mBEEF predicts that the (10-10) face of NiAs-type niobium monosulfide (14.1 Å thick) has a density of states within about 0.2 eV of the Fermi energy of 0.599 states/eV per atom.
TASK gives the (11-20) face of Hg2Ca (space group P6/mmm, No. 191) (7.3 Å thick) (remark: doubtful) a density of states within about 0.2 eV of the Fermi energy of 0.752 states/eV per atom.
LDA gives a thin film exposing the (10-10) face of Mo3CsTe3 (around 9 angstroms thick, outermost cesium swapped out for rubidium) (remark: doubtful) a WF of 3.18 eV.
GGA-PBEsol gives a neutral vacant barium site in SnBa3N (space group P6_3/mmc, No. 194) (supercell size: 30 atoms) a density of states within about 0.4 eV of the Fermi energy of 0.901 states/eV per atom.
vdW-DF gives the (010) face of double perovskite PtZnLa2O6 (8.6 Å thick) a conduction band minimum below the vacuum level of 4.74 eV.
HSE gives Sn substituting for Si in W2Si (space group I4/mcm) (1 in 8) a density of states within about 0.4 eV of the Fermi energy of 0.448 states/eV per atom.
HSE predicts that bromine on the sulfur site in TaCs2SI5 (space group I4mm, No. 107) (1-in-4 replacement) (remark: doubtful: it includes the strain energy of another functional's geometry) has a substitution energy of -0.21 eV.
HISS+SOC predicts that S substituting for Te (site 1 of 3) in a sheet of WMoSeTe3 (1 in 18) (remark: doubtful) has a valence band maximum below the vacuum level of 5.22 eV.
GGA-PBEsol predicts that Bi3In3Zr10 (space group P-62m, No. 189) has a density of states within about 0.4 eV of the Fermi energy of 0.710 states/eV per atom.
HSE06+D3(BJ) gives a neutral vacant chlorine site (site 2 of 3) in TiN3Cl3 (space group P-1, No. 2) (supercell size: 28 atoms) a computed electronic gap between occupied and empty levels of 1.781 eV, a total spin moment ms of the cell of 1 Bohr magnetons and a max. atomic spin moment ms of 0.682 Bohr magnetons.
GGA-PBEsol gives a neutral lanthanum antisite on the sodium site (site 2 of 2) in LaNa2KCl6 (space group R3, No. 146) (supercell size: 30 atoms) (remark: doubtful) a total spin moment ms of the cell of 0.001 Bohr magnetons and a max. atomic spin moment ms of 0.156 Bohr magnetons.
MS-PBEl predicts that cadmium on the tin site in SnZnCu4 (space group F-43m, No. 216) (1-in-4 replacement) (remark: doubtful: it includes the strain energy of another functional's geometry) has a substitution energy of 0.48 eV.
r²SCAN+rVV10 gives the (11-20) face of Cu2NiBa (space group R-3m, No. 166) (6.2 Å thick) a density of states within about 0.2 eV of the Fermi energy of 0.668 states/eV per atom.
HSE gives the (100) surface of H2InPO5 (space group P-1) (10.4 Å film) a γ_surf of 0.94 J/m².
PET-MAD-S 1.6 (machine-learned potential) predicts that the (11-20) surface of LaRu (space group P63/mmc) (9.7 Å film) has a γ_surf of 1.02 J/m².
r²SCAN+SOC predicts that bismuth on the aluminum site in L12 AlPt3 (1-in-8 replacement) has a density of states within about 0.4 eV of the Fermi energy of 0.502 states/eV per atom.
rev-vdW-DF2 gives a neutral vacant platinum site (site 3 of 4) in Pt9Ti2Ge (space group P4/mmm, No. 123) (supercell size: 24 atoms) (remark: doubtful: the average over energy may be far from the value at the Fermi level itself, and can even change the other way) a density of states within about 0.4 eV of the Fermi energy of 0.509 states/eV per atom.
r²SCAN predicts that hafnium on the copper site in roquesite (copper indium sulfide) (1-in-8 replacement) has a substitution energy of 1.18 eV.
GGA-PBEsol predicts that the (100) face of AlTaY (space group P4/nmm, No. 129) (10.1 Å thick) has a WF of 3.55 eV.
N12 predicts that a (10-11) film of SiO2 (about 14 Å thick, with Se for the outermost O) has a computed min. direct gap of 1.406 eV.
HSE12 predicts that the (11-20) face of cesium hexafluoroaurate (CsAuF6) (space group R-3m, No. 166) (4.0 Å thick) (remark: doubtful: it includes the strain energy of another functional's geometry) has a γ_surf of 0.07 J/m².
LDA predicts that a neutral S vacancy (site 8 of 8) in Hf2ZrTiS8 (space group P3m1) (36-atom cell) (remark: doubtful) has a total spin moment ms of the cell of 0.001 Bohr magnetons.
MACE-MPA-0 (machine-learned potential) gives Co5ZrHf4 (space group P4/mmm, No. 123) a cell volume per atom of 15.7 Å^3/atom.
vdW-DF2 gives a neutral vacant bismuth site in BiYO2F2 (space group P-4m2, No. 115) (24-atom supercell, referenced to the pure elements) (remark: doubtful: it includes the strain energy of another functional's geometry) a formation energy of 4.66 eV.